Relaxed structures from a DFT study of S substituting for Ir at the coincidence interface of IrAl(110) with Ta-terminated WC-type TaN(0001)

They can include metastable forms and reference structures, such as a clean host or a free molecule. Learned potentials proposed many of the starting structures, and made any amorphous part.

A periodic cell (Al54Ir53N48STa64), relaxed in r2SCAN with the first 50 atoms held:
220
Lattice="8.9807 4.2335 0 -8.9807 8.4671 0 -0.5475 1.3397 24.128" pbc="T T T"
Ir -3.8 4.729 0.184
Ir -0.781 4.679 0.174
Ir 2.305 4.663 0.249
Al 0.721 6.828 0.224
Al 3.76 6.801 0.234
Al -5.242 6.853 0.241
Al -2.272 6.851 0.223
Ir -0.743 9.007 0.238
Ir 2.211 8.989 0.209
Al -2.178 2.548 0.258
Al 0.869 2.566 0.292
Al 3.873 2.607 0.28
Ir 5.349 4.683 0.311
Ir 8.356 4.711 0.299
Ir -6.637 8.971 0.268
Ir -3.69 8.994 0.253
Al -2.155 11.092 0.263
Al 0.787 11.089 0.253
N 6.431 4.882 20.532
N 3.621 5.139 20.525
N 0.834 5.423 20.512
N -1.95 5.707 20.502
N -4.744 5.977 20.511
N 5.324 7.54 20.527
N 2.542 7.819 20.501
N -0.244 8.087 20.492
N -3.048 8.346 20.498
N -5.87 8.606 20.514
N 1.433 10.465 20.53
N -1.383 10.711 20.544
N 0.279 13.097 20.529
N 1.943 2.751 20.558
N -0.867 3.027 20.556
N -4.211 10.957 20.553
Ta -1.684 7.385 21.946
Ta 0.398 1.987 22.042
Ta 4.907 4.146 22.007
Ta 2.093 4.402 21.99
Ta -0.686 4.708 21.983
Ta -3.432 4.993 21.979
Ta 6.559 6.486 22.028
Ta 3.816 6.78 21.996
Ta 1.089 7.094 21.966
Ta -4.498 7.653 21.966
Ta -7.346 7.911 21.991
Ta 2.78 9.493 21.986
Ta -0.026 9.739 22.005
Ta -2.857 9.975 22.02
Ta -5.717 10.211 22.03
Ta -1.227 12.38 22.002
Al -2.228 4.692 2.297
Al 0.777 4.695 2.302
Al 0.777 8.939 2.346
Al 3.759 8.93 2.32
Ir -0.696 2.574 2.397
Ir 2.312 2.573 2.43
Al 3.793 4.7 2.353
Al 6.799 4.702 2.394
Ir -6.694 6.834 2.421
Ir -3.715 6.827 2.389
Ir -0.728 6.82 2.359
Ir 2.268 6.816 2.364
Ir 5.274 6.817 2.382
Al -8.167 8.938 2.407
Al -5.179 8.943 2.397
Al -2.2 8.944 2.374
Ir -0.694 11.062 2.448
Ir -3.676 11.047 2.454
Ir -0.709 4.698 4.447
Al -2.203 2.585 4.479
Al 0.795 2.587 4.496
Al 3.797 2.583 4.525
Ir -3.706 4.699 4.47
Ir 2.289 4.698 4.483
Ir 5.285 4.7 4.514
Ir 8.279 4.703 4.532
Al -5.205 6.817 4.508
Al -2.208 6.812 4.473
Al 0.785 6.81 4.459
Al 3.782 6.813 4.468
Ir -6.69 8.934 4.537
Ir -3.696 8.928 4.525
Ir -0.705 8.93 4.503
Ir 2.284 8.931 4.484
Al -2.194 11.049 4.536
Al 0.793 11.051 4.526
Ir -0.703 2.594 6.587
Ir 2.284 2.58 6.623
Al -2.195 4.698 6.568
Al 0.793 4.7 6.578
Al 3.787 4.695 6.614
Al 6.779 4.699 6.637
Ir -6.702 6.813 6.635
Ir -3.701 6.817 6.597
Ir -0.702 6.801 6.556
Ir 2.294 6.813 6.572
Ir 5.286 6.805 6.587
Al -8.198 8.931 6.648
Al -5.203 8.927 6.641
Al -2.202 8.926 6.625
Al 0.791 8.929 6.606
Al 3.791 8.933 6.586
Ir -3.701 11.047 6.643
Ir -0.704 11.048 6.641
Ir -3.675 4.689 8.65
Al -2.193 2.594 8.724
Ir -0.689 4.715 8.659
Ir 2.287 4.712 8.693
Ir 5.28 4.691 8.742
Ir 8.265 4.707 8.748
Al -2.184 6.808 8.704
Al 0.811 6.821 8.694
Al 3.805 6.815 8.712
Ir -6.711 8.921 8.749
Ir -3.714 8.932 8.734
Ir -0.705 8.916 8.693
Ir 2.31 8.918 8.675
Al 0.774 2.586 8.755
Al 3.747 2.574 8.781
Al -5.196 6.809 8.759
Al -2.179 11.038 8.803
Al 0.732 11.035 8.875
Al -2.137 4.73 10.848
Ir -3.644 6.743 10.8
Ir -0.621 6.846 10.822
Ir 2.343 6.844 10.846
Al -2.259 8.794 10.819
Al 0.866 8.916 10.795
Al 3.862 8.926 10.808
Ir 2.192 2.63 10.908
Ir -0.736 2.658 10.872
Al 0.786 4.739 10.863
Al 3.74 4.733 10.883
Al 6.717 4.808 10.878
Ir -6.666 6.742 10.902
Ir 5.293 6.887 10.862
Al -8.243 8.902 10.873
Al -5.249 8.896 10.889
Ir -3.857 11.073 10.921
S -1.399 10.947 11.533
Ta 0.527 2.069 13.23
Ta -0.669 4.706 13.249
Ta -3.507 4.938 13.237
Ta 6.673 6.537 13.229
Ta 3.819 6.77 13.214
Ta 0.963 7.011 13.2
Ta -1.863 7.28 13.224
Ta 2.658 9.449 13.242
Ta 5.025 4.197 13.297
Ta 2.19 4.471 13.258
Ta -4.584 7.588 13.253
Ta -7.308 7.912 13.298
Ta -0.107 9.735 13.264
Ta -2.886 9.996 13.322
Ta -5.647 10.289 13.267
Ta -1.142 12.444 13.363
N 1.986 2.793 14.721
N -0.825 3.038 14.706
N 3.668 5.161 14.734
N 0.836 5.425 14.721
N -1.989 5.674 14.718
N -4.795 5.935 14.715
N 5.33 7.517 14.697
N 2.507 7.784 14.682
N -0.299 8.063 14.686
N -3.09 8.332 14.737
N 1.406 10.46 14.728
N 6.485 4.912 14.77
N -5.871 8.62 14.754
N -8.655 8.89 14.769
N -1.395 10.735 14.757
N -4.195 11.005 14.755
Ta 1.028 7.092 16.146
Ta 0.481 2.077 16.178
Ta 4.971 4.19 16.191
Ta 2.158 4.451 16.167
Ta -0.654 4.711 16.157
Ta -3.464 4.969 16.153
Ta 6.652 6.568 16.172
Ta 3.839 6.826 16.155
Ta -1.775 7.354 16.156
Ta -4.579 7.62 16.171
Ta -7.377 7.893 16.19
Ta 2.713 9.468 16.158
Ta -0.087 9.741 16.17
Ta -2.891 10.009 16.192
Ta -5.695 10.277 16.185
Ta -1.198 12.394 16.209
N 1.967 2.779 17.637
N -0.841 3.042 17.631
N 6.458 4.896 17.647
N 3.648 5.157 17.631
N 0.841 5.42 17.616
N -1.964 5.684 17.61
N -4.767 5.95 17.613
N 5.332 7.537 17.62
N 2.529 7.802 17.609
N -0.273 8.07 17.607
N -3.079 8.335 17.619
N -5.884 8.601 17.632
N -8.69 8.869 17.647
N 1.411 10.451 17.624
N -1.393 10.717 17.638
N -4.204 10.982 17.643
Ta 0.465 2.065 19.099
Ta 4.955 4.178 19.1
Ta 2.148 4.441 19.085
Ta -0.654 4.708 19.075
Ta -3.454 4.977 19.07
Ta 6.639 6.562 19.091
Ta 3.837 6.827 19.075
Ta 1.039 7.096 19.061
Ta -1.76 7.363 19.059
Ta -4.566 7.627 19.073
Ta -7.378 7.892 19.092
Ta 2.727 9.48 19.073
Ta -0.076 9.745 19.081
Ta -2.887 10.006 19.093
Ta -5.701 10.268 19.097
Ta -1.212 12.385 19.103

A periodic cell (Al54Ir53N48STa64), relaxed in r2SCAN with the first 50 atoms held:
220
Lattice="8.9807 4.2335 0 -8.9807 8.4671 0 -0.5475 1.3397 24.128" pbc="T T T"
Ir -3.8 4.729 0.184
Ir -0.781 4.679 0.174
Ir 2.305 4.663 0.249
Al 0.721 6.828 0.224
Al 3.76 6.801 0.234
Al -5.242 6.853 0.241
Al -2.272 6.851 0.223
Ir -0.743 9.007 0.238
Ir 2.211 8.989 0.209
Al -2.178 2.548 0.258
Al 0.869 2.566 0.292
Al 3.873 2.607 0.28
Ir 5.349 4.683 0.311
Ir 8.356 4.711 0.299
Ir -6.637 8.971 0.268
Ir -3.69 8.994 0.253
Al -2.155 11.092 0.263
Al 0.787 11.089 0.253
N 6.431 4.882 20.532
N 3.621 5.139 20.525
N 0.834 5.423 20.512
N -1.95 5.707 20.502
N -4.744 5.977 20.511
N 5.324 7.54 20.527
N 2.542 7.819 20.501
N -0.244 8.087 20.492
N -3.048 8.346 20.498
N -5.87 8.606 20.514
N 1.433 10.465 20.53
N -1.383 10.711 20.544
N 0.279 13.097 20.529
N 1.943 2.751 20.558
N -0.867 3.027 20.556
N -4.211 10.957 20.553
Ta -1.684 7.385 21.946
Ta 0.398 1.987 22.042
Ta 4.907 4.146 22.007
Ta 2.093 4.402 21.99
Ta -0.686 4.708 21.983
Ta -3.432 4.993 21.979
Ta 6.559 6.486 22.028
Ta 3.816 6.78 21.996
Ta 1.089 7.094 21.966
Ta -4.498 7.653 21.966
Ta -7.346 7.911 21.991
Ta 2.78 9.493 21.986
Ta -0.026 9.739 22.005
Ta -2.857 9.975 22.02
Ta -5.717 10.211 22.03
Ta -1.227 12.38 22.002
Al -2.219 4.702 2.297
Al 0.788 4.706 2.305
Al 0.786 8.949 2.347
Al 3.769 8.941 2.318
Ir -0.685 2.589 2.401
Ir 2.321 2.584 2.432
Al 3.8 4.71 2.354
Al 6.809 4.714 2.393
Ir -6.685 6.845 2.42
Ir -3.703 6.844 2.382
Ir -0.717 6.827 2.363
Ir 2.277 6.827 2.364
Ir 5.283 6.824 2.377
Al -8.157 8.951 2.407
Al -5.168 8.956 2.397
Al -2.19 8.956 2.374
Ir -0.684 11.074 2.448
Ir -3.667 11.06 2.453
Ir -3.684 4.719 4.449
Al -2.184 2.606 4.477
Al 0.819 2.605 4.506
Al 3.816 2.604 4.53
Ir -0.686 4.718 4.466
Ir 2.307 4.718 4.487
Ir 5.303 4.721 4.512
Ir 8.298 4.725 4.532
Al -5.179 6.835 4.495
Al -2.188 6.831 4.471
Al 0.806 6.83 4.465
Al 3.799 6.835 4.465
Ir -0.686 8.947 4.504
Ir -6.668 8.954 4.536
Ir -3.675 8.951 4.523
Ir 2.302 8.951 4.484
Al -2.176 11.071 4.536
Al 0.805 11.072 4.528
Ir -0.677 2.606 6.605
Ir 2.318 2.611 6.632
Al -2.168 4.725 6.569
Al 0.824 4.723 6.594
Al 3.816 4.729 6.615
Al 6.801 4.728 6.633
Ir -6.666 6.844 6.62
Ir -3.669 6.829 6.573
Ir -0.673 6.843 6.576
Ir 2.319 6.836 6.58
Ir 5.312 6.853 6.566
Al -8.166 8.956 6.644
Al -5.165 8.955 6.64
Al -2.177 8.958 6.627
Al 0.823 8.961 6.606
Al 3.821 8.959 6.576
Ir -3.667 11.08 6.642
Ir -0.685 11.076 6.65
Ir -3.641 4.736 8.649
Al -2.169 2.625 8.73
Ir -0.661 4.739 8.668
Ir 2.334 4.733 8.717
Ir 8.297 4.729 8.744
Ir 5.319 4.753 8.725
Al -5.147 6.843 8.735
Al 0.846 6.848 8.705
Al -2.148 6.854 8.705
Al 3.841 6.863 8.705
Ir -6.673 8.973 8.747
Ir -3.671 8.959 8.715
Ir -0.656 8.959 8.701
Ir 2.346 8.952 8.673
Al 0.805 2.617 8.764
Al 3.85 2.613 8.795
Al 0.827 11.079 8.792
Al -2.226 11.073 8.892
Ir -3.587 6.861 10.807
Ir -0.598 6.861 10.819
Al -5.231 8.871 10.849
Al 0.899 8.948 10.819
Al -2.109 8.954 10.833
Al 3.92 8.996 10.836
Ir -0.727 2.69 10.887
Ir 2.217 2.674 10.912
Al 6.772 4.737 10.865
Al -2.134 4.785 10.851
Al 0.813 4.777 10.868
Al 3.787 4.858 10.85
Ir -6.609 6.785 10.851
Ir 2.368 6.911 10.855
Ir 5.326 6.926 10.857
Al -8.224 8.976 10.891
Ir -0.653 11.046 10.938
S -4.253 11.108 11.536
Ta -0.671 4.7 13.245
Ta -3.517 4.935 13.243
Ta 6.673 6.529 13.222
Ta 3.82 6.764 13.219
Ta 0.954 7.009 13.2
Ta -1.87 7.264 13.204
Ta -4.633 7.553 13.24
Ta 0.512 2.054 13.255
Ta 5.011 4.217 13.338
Ta 2.185 4.449 13.27
Ta -7.364 7.861 13.272
Ta 2.65 9.418 13.251
Ta -0.145 9.728 13.261
Ta -2.88 10.005 13.276
Ta -5.698 10.239 13.338
Ta -1.139 12.403 13.299
N 1.964 2.783 14.749
N -0.84 3.031 14.711
N 0.831 5.411 14.718
N -1.995 5.671 14.715
N -4.808 5.923 14.72
N 5.324 7.509 14.697
N 2.499 7.769 14.688
N -0.314 8.043 14.685
N -3.107 8.328 14.706
N 1.381 10.436 14.729
N -1.402 10.723 14.742
N 6.484 4.9 14.763
N 3.655 5.159 14.756
N -5.896 8.589 14.757
N -8.682 8.871 14.759
N -4.209 10.99 14.759
Ta 1.02 7.081 16.146
Ta -1.788 7.347 16.147
Ta 0.468 2.064 16.184
Ta 4.964 4.181 16.201
Ta 2.149 4.443 16.177
Ta -0.663 4.702 16.157
Ta -3.472 4.963 16.154
Ta 6.642 6.56 16.171
Ta 3.832 6.82 16.161
Ta -4.588 7.611 16.166
Ta -7.392 7.879 16.185
Ta 2.702 9.459 16.159
Ta -0.099 9.727 16.168
Ta -2.901 9.999 16.179
Ta -5.707 10.265 16.2
Ta -1.211 12.382 16.195
N 1.959 2.772 17.644
N -0.849 3.035 17.632
N 6.454 4.889 17.646
N 3.642 5.152 17.637
N 0.835 5.414 17.618
N -1.97 5.678 17.609
N -4.773 5.944 17.612
N 5.327 7.532 17.622
N 2.522 7.796 17.611
N -0.281 8.062 17.605
N -3.086 8.328 17.613
N -5.893 8.592 17.632
N -8.7 8.859 17.643
N 1.403 10.444 17.622
N -1.403 10.71 17.633
N -4.209 10.973 17.644
Ta 0.461 2.061 19.1
Ta 4.952 4.174 19.102
Ta 2.144 4.438 19.088
Ta -0.658 4.705 19.075
Ta -3.458 4.974 19.071
Ta 6.635 6.559 19.091
Ta 3.834 6.825 19.077
Ta 1.035 7.093 19.061
Ta -1.764 7.359 19.056
Ta -4.57 7.624 19.072
Ta -7.383 7.887 19.09
Ta 2.723 9.477 19.072
Ta -0.081 9.742 19.079
Ta -2.89 10.002 19.09
Ta -5.705 10.263 19.1
Ta -1.216 12.381 19.1

A periodic cell (Al54Ir53N48STa64), relaxed in r2SCAN with the first 50 atoms held:
220
Lattice="8.9807 4.2335 0 -8.9807 8.4671 0 -0.5475 1.3397 24.128" pbc="T T T"
Ir -3.8 4.729 0.184
Ir -0.781 4.679 0.174
Ir 2.305 4.663 0.249
Al 0.721 6.828 0.224
Al 3.76 6.801 0.234
Al -5.242 6.853 0.241
Al -2.272 6.851 0.223
Ir -0.743 9.007 0.238
Ir 2.211 8.989 0.209
Al -2.178 2.548 0.258
Al 0.869 2.566 0.292
Al 3.873 2.607 0.28
Ir 5.349 4.683 0.311
Ir 8.356 4.711 0.299
Ir -6.637 8.971 0.268
Ir -3.69 8.994 0.253
Al -2.155 11.092 0.263
Al 0.787 11.089 0.253
N 6.431 4.882 20.532
N 3.621 5.139 20.525
N 0.834 5.423 20.512
N -1.95 5.707 20.502
N -4.744 5.977 20.511
N 5.324 7.54 20.527
N 2.542 7.819 20.501
N -0.244 8.087 20.492
N -3.048 8.346 20.498
N -5.87 8.606 20.514
N 1.433 10.465 20.53
N -1.383 10.711 20.544
N 0.279 13.097 20.529
N 1.943 2.751 20.558
N -0.867 3.027 20.556
N -4.211 10.957 20.553
Ta -1.684 7.385 21.946
Ta 0.398 1.987 22.042
Ta 4.907 4.146 22.007
Ta 2.093 4.402 21.99
Ta -0.686 4.708 21.983
Ta -3.432 4.993 21.979
Ta 6.559 6.486 22.028
Ta 3.816 6.78 21.996
Ta 1.089 7.094 21.966
Ta -4.498 7.653 21.966
Ta -7.346 7.911 21.991
Ta 2.78 9.493 21.986
Ta -0.026 9.739 22.005
Ta -2.857 9.975 22.02
Ta -5.717 10.211 22.03
Ta -1.227 12.38 22.002
Al -2.229 4.7 2.299
Al 0.777 4.704 2.302
Al 0.778 8.947 2.347
Al 3.76 8.939 2.321
Ir -0.696 2.587 2.4
Ir 2.311 2.577 2.425
Al 3.793 4.708 2.35
Al 6.801 4.711 2.393
Ir -6.693 6.843 2.421
Ir -3.713 6.836 2.389
Ir -0.729 6.824 2.364
Ir 2.268 6.828 2.36
Ir 5.275 6.825 2.382
Al -8.166 8.946 2.407
Al -5.177 8.95 2.397
Al -2.199 8.951 2.375
Ir -0.693 11.07 2.449
Ir -3.674 11.057 2.454
Al -2.203 2.598 4.482
Al 0.797 2.601 4.496
Al 3.796 2.599 4.518
Ir -3.704 4.713 4.472
Ir -0.711 4.712 4.466
Ir 2.286 4.713 4.462
Ir 5.287 4.716 4.513
Ir 8.282 4.718 4.532
Al -5.2 6.83 4.508
Al -2.21 6.827 4.481
Al 0.787 6.825 4.46
Al 3.781 6.828 4.464
Ir -6.687 8.947 4.534
Ir -3.694 8.944 4.526
Ir -0.703 8.941 4.506
Ir 2.285 8.947 4.484
Al -2.188 11.064 4.539
Al 0.792 11.065 4.528
Ir -0.703 2.597 6.603
Ir 2.287 2.62 6.602
Al -2.198 4.718 6.582
Al 0.794 4.718 6.577
Al 3.783 4.718 6.6
Al 6.778 4.712 6.633
Ir -6.698 6.831 6.626
Ir -3.698 6.833 6.604
Ir -0.7 6.835 6.579
Ir 2.292 6.818 6.557
Ir 5.287 6.832 6.589
Al 0.796 8.949 6.609
Al 3.788 8.946 6.59
Al -8.188 8.951 6.645
Al -5.199 8.954 6.639
Al -2.198 8.953 6.627
Ir -3.7 11.068 6.639
Ir -0.7 11.067 6.652
Al -2.192 2.611 8.735
Ir -3.687 4.717 8.67
Ir -0.689 4.729 8.664
Ir 2.285 4.735 8.689
Ir 5.271 4.732 8.723
Ir 8.258 4.715 8.741
Al -2.172 6.839 8.72
Al 0.814 6.845 8.702
Al 3.793 6.839 8.703
Ir -3.698 8.948 8.729
Ir 2.29 8.941 8.677
Ir -6.698 8.967 8.729
Ir -0.701 8.954 8.713
Al 0.784 2.605 8.752
Al 3.763 2.611 8.772
Al -5.231 6.834 8.759
Al -2.225 11.061 8.813
Al 0.838 11.075 8.881
Al -2.134 4.741 10.846
Ir -3.602 6.78 10.803
Ir -0.612 6.842 10.827
Ir 2.337 6.883 10.849
Al 3.891 8.87 10.807
Al -5.162 9.019 10.824
Al 0.861 8.992 10.815
Ir 2.214 2.642 10.907
Ir -0.727 2.658 10.877
Al 0.795 4.747 10.862
Al 6.728 4.749 10.882
Al 3.729 4.757 10.875
Ir 5.306 6.856 10.868
Al -8.252 8.946 10.858
Al -2.169 8.91 10.867
Ir -3.801 11.125 10.932
Ir -0.79 11.057 10.947
S -6.05 6.74 11.463
Ta 0.535 2.052 13.238
Ta -0.666 4.696 13.244
Ta -3.494 4.934 13.238
Ta 6.689 6.53 13.233
Ta 3.826 6.761 13.219
Ta 0.958 7.006 13.204
Ta -1.861 7.282 13.233
Ta 5.043 4.215 13.279
Ta 2.194 4.461 13.264
Ta -4.583 7.612 13.311
Ta -7.355 7.847 13.298
Ta 2.633 9.41 13.286
Ta -0.132 9.709 13.273
Ta -2.883 10.016 13.273
Ta -5.646 10.289 13.25
Ta -1.129 12.397 13.288
N 1.991 2.785 14.719
N -0.82 3.028 14.707
N 3.669 5.16 14.737
N 0.837 5.414 14.721
N -1.987 5.668 14.721
N -4.793 5.934 14.731
N 5.331 7.513 14.699
N 2.508 7.76 14.703
N -0.303 8.042 14.703
N -3.085 8.343 14.739
N -1.393 10.731 14.745
N -4.188 11.004 14.738
N 6.491 4.901 14.751
N -5.881 8.611 14.755
N -8.663 8.867 14.753
N 1.39 10.434 14.752
Ta 0.482 2.066 16.174
Ta 4.972 4.185 16.183
Ta 2.159 4.444 16.168
Ta -0.653 4.702 16.157
Ta -3.464 4.964 16.157
Ta 6.652 6.56 16.168
Ta 3.84 6.819 16.159
Ta 1.027 7.081 16.153
Ta -1.778 7.348 16.159
Ta -4.58 7.619 16.182
Ta -7.38 7.886 16.186
Ta 2.712 9.461 16.173
Ta -0.093 9.73 16.175
Ta -2.893 10.006 16.181
Ta -5.695 10.273 16.179
Ta -1.201 12.386 16.189
N 1.966 2.773 17.635
N -0.841 3.035 17.629
N 6.46 4.89 17.64
N 3.649 5.152 17.631
N 0.841 5.414 17.618
N -1.963 5.678 17.612
N -4.766 5.946 17.618
N 5.333 7.532 17.622
N 2.529 7.796 17.614
N -0.275 8.065 17.611
N -3.08 8.333 17.62
N -5.888 8.599 17.633
N -8.692 8.862 17.64
N 1.409 10.448 17.628
N -1.397 10.715 17.634
N -4.205 10.979 17.638
Ta 0.465 2.062 19.097
Ta 4.955 4.175 19.097
Ta 2.148 4.438 19.085
Ta -0.654 4.705 19.076
Ta -3.454 4.974 19.072
Ta 6.639 6.559 19.09
Ta 3.838 6.824 19.077
Ta 1.039 7.093 19.064
Ta -1.761 7.361 19.06
Ta -4.567 7.626 19.075
Ta -7.38 7.89 19.091
Ta 2.726 9.477 19.076
Ta -0.078 9.744 19.082
Ta -2.888 10.005 19.09
Ta -5.702 10.266 19.095
Ta -1.213 12.383 19.098

A periodic cell (Al54Ir53N48STa64), relaxed in r2SCAN with the first 50 atoms held:
220
Lattice="8.9807 4.2335 0 -8.9807 8.4671 0 -0.5475 1.3397 24.128" pbc="T T T"
Ir -3.8 4.729 0.184
Ir -0.781 4.679 0.174
Ir 2.305 4.663 0.249
Al 0.721 6.828 0.224
Al 3.76 6.801 0.234
Al -5.242 6.853 0.241
Al -2.272 6.851 0.223
Ir -0.743 9.007 0.238
Ir 2.211 8.989 0.209
Al -2.178 2.548 0.258
Al 0.869 2.566 0.292
Al 3.873 2.607 0.28
Ir 5.349 4.683 0.311
Ir 8.356 4.711 0.299
Ir -6.637 8.971 0.268
Ir -3.69 8.994 0.253
Al -2.155 11.092 0.263
Al 0.787 11.089 0.253
N 6.431 4.882 20.532
N 3.621 5.139 20.525
N 0.834 5.423 20.512
N -1.95 5.707 20.502
N -4.744 5.977 20.511
N 5.324 7.54 20.527
N 2.542 7.819 20.501
N -0.244 8.087 20.492
N -3.048 8.346 20.498
N -5.87 8.606 20.514
N 1.433 10.465 20.53
N -1.383 10.711 20.544
N 0.279 13.097 20.529
N 1.943 2.751 20.558
N -0.867 3.027 20.556
N -4.211 10.957 20.553
Ta -1.684 7.385 21.946
Ta 0.398 1.987 22.042
Ta 4.907 4.146 22.007
Ta 2.093 4.402 21.99
Ta -0.686 4.708 21.983
Ta -3.432 4.993 21.979
Ta 6.559 6.486 22.028
Ta 3.816 6.78 21.996
Ta 1.089 7.094 21.966
Ta -4.498 7.653 21.966
Ta -7.346 7.911 21.991
Ta 2.78 9.493 21.986
Ta -0.026 9.739 22.005
Ta -2.857 9.975 22.02
Ta -5.717 10.211 22.03
Ta -1.227 12.38 22.002
Al -2.241 4.684 2.299
Al 0.764 4.687 2.303
Al 0.765 8.928 2.348
Al 3.748 8.921 2.32
Ir -0.708 2.568 2.401
Ir 2.297 2.563 2.429
Al 3.779 4.691 2.35
Al 6.789 4.692 2.39
Ir -6.706 6.823 2.422
Ir -3.725 6.818 2.39
Ir -0.741 6.806 2.366
Ir 2.253 6.806 2.365
Ir 5.261 6.811 2.378
Al -8.178 8.928 2.408
Al -5.191 8.931 2.397
Al -2.211 8.931 2.375
Ir -3.69 11.032 2.446
Ir -0.705 11.05 2.449
Al -2.226 2.565 4.477
Al 0.772 2.567 4.5
Al 3.77 2.566 4.516
Ir -3.73 4.684 4.471
Ir -0.735 4.68 4.467
Ir 2.258 4.681 4.482
Ir 5.258 4.682 4.49
Ir 8.257 4.684 4.531
Al -5.225 6.797 4.51
Al -2.236 6.795 4.488
Al 0.756 6.795 4.47
Al 3.755 6.796 4.463
Ir -6.712 8.915 4.537
Ir -3.722 8.909 4.526
Ir -0.731 8.911 4.506
Ir 2.259 8.913 4.487
Al -2.22 11.031 4.526
Al 0.774 11.03 4.532
Ir -0.737 2.553 6.603
Ir 2.252 2.554 6.621
Al -2.236 4.67 6.576
Al 0.755 4.676 6.586
Al 3.748 4.674 6.595
Al 6.738 4.67 6.621
Ir -6.727 6.785 6.643
Ir -3.743 6.786 6.608
Ir -0.743 6.791 6.588
Ir 2.255 6.792 6.577
Ir 5.25 6.77 6.562
Al -8.229 8.898 6.644
Al -5.234 8.903 6.645
Al -2.246 8.907 6.628
Al 0.756 8.907 6.612
Al 3.75 8.903 6.588
Ir -3.739 11.039 6.617
Ir -0.746 11.019 6.641
Ir -3.746 4.65 8.647
Al -2.248 2.546 8.716
Ir -0.747 4.672 8.666
Ir 2.248 4.682 8.686
Ir 5.222 4.676 8.714
Ir 8.208 4.663 8.741
Al -2.291 6.775 8.741
Al 0.767 6.784 8.713
Al 3.758 6.789 8.706
Ir -6.765 8.885 8.745
Ir -3.752 8.902 8.726
Ir -0.754 8.884 8.716
Ir 2.249 8.891 8.692
Al 3.719 2.541 8.772
Al 0.743 2.551 8.753
Al -2.28 11.013 8.789
Al 0.714 10.999 8.81
Al -5.196 6.782 8.858
Al -2.165 4.563 10.791
Ir -0.677 6.722 10.805
Al -5.307 8.847 10.849
Al 0.781 8.835 10.829
Al -2.219 8.903 10.819
Al 3.821 8.946 10.787
Ir -0.76 2.555 10.874
Ir 2.184 2.58 10.893
Al 0.771 4.672 10.855
Al 3.706 4.673 10.874
Al 6.65 4.678 10.893
Ir 2.317 6.801 10.854
Ir 5.249 6.83 10.865
Al -8.305 8.892 10.895
Ir -3.852 11.016 10.922
Ir -0.876 11.01 10.946
Ir 2.158 10.954 10.913
S -3.198 6.6 11.451
Ta 0.546 2.072 13.243
Ta -0.652 4.708 13.237
Ta 6.685 6.537 13.225
Ta 3.818 6.773 13.214
Ta 0.968 7.041 13.228
Ta 2.687 9.445 13.24
Ta -5.621 10.292 13.245
Ta 5.044 4.226 13.281
Ta 2.189 4.471 13.253
Ta -3.499 4.94 13.256
Ta -1.783 7.368 13.32
Ta -4.553 7.611 13.283
Ta -7.297 7.917 13.289
Ta -0.087 9.769 13.264
Ta -2.839 10.05 13.255
Ta -1.107 12.439 13.298
N 2.01 2.796 14.714
N -0.815 3.044 14.708
N 6.502 4.919 14.748
N 3.674 5.174 14.732
N 0.845 5.43 14.724
N -1.968 5.691 14.731
N -4.775 5.946 14.727
N 5.339 7.522 14.699
N 2.522 7.792 14.696
N -0.266 8.09 14.733
N 1.424 10.473 14.728
N -1.368 10.757 14.74
N -4.167 11.016 14.729
N -3.069 8.366 14.754
N -5.849 8.622 14.751
N -8.647 8.893 14.758
Ta 0.493 2.081 16.175
Ta 4.983 4.198 16.179
Ta 2.17 4.457 16.165
Ta -0.643 4.716 16.159
Ta -3.451 4.978 16.162
Ta 6.662 6.573 16.167
Ta 3.849 6.833 16.158
Ta 1.043 7.098 16.159
Ta -1.762 7.368 16.18
Ta -4.564 7.634 16.176
Ta -7.363 7.902 16.185
Ta 2.726 9.478 16.16
Ta -0.073 9.754 16.175
Ta -2.876 10.024 16.18
Ta -5.679 10.287 16.176
Ta -1.187 12.405 16.19
N 1.977 2.783 17.633
N -0.833 3.045 17.629
N 6.467 4.901 17.64
N 3.657 5.161 17.629
N 0.85 5.424 17.618
N -1.954 5.688 17.616
N -4.758 5.957 17.617
N 5.341 7.542 17.621
N 2.538 7.809 17.613
N -0.263 8.079 17.617
N -3.071 8.346 17.624
N -5.874 8.61 17.631
N -8.683 8.873 17.64
N 1.421 10.46 17.625
N -1.386 10.727 17.635
N -4.195 10.989 17.637
Ta 0.47 2.067 19.097
Ta 4.96 4.181 19.095
Ta 2.153 4.443 19.084
Ta -0.649 4.71 19.076
Ta -3.45 4.98 19.073
Ta 6.643 6.564 19.09
Ta 3.842 6.83 19.076
Ta 1.045 7.099 19.065
Ta -1.755 7.367 19.065
Ta -4.562 7.632 19.075
Ta -7.374 7.896 19.09
Ta 2.731 9.483 19.074
Ta -0.072 9.751 19.082
Ta -2.882 10.012 19.09
Ta -5.697 10.272 19.094
Ta -1.208 12.389 19.098
